{"compound": "ilmenite-type ZnGeO3", "space_group": "R-3", "system": "Cu substituting for Ge, 1 in 8", "method": "DFT (PBEsol)", "theoretical widest gap near the Fermi level [eV]": 1.447, "theoretical gap between filled and empty levels [eV]": 0.000}
{"compound": "Zn5STe4", "space_group": "Cm", "system": "Sb_Zn (next to 4 Te), on 1 of 25 sublattice sites", "method": "hybrid DFT (HSE06)", "theoretical widest gap near the Fermi level [eV]": 1.005, "theoretical gap between filled and empty levels [eV]": 1.005, "net spin moment of the cell [μB]": 1, "largest spin moment on one atom [μB]": 0.400}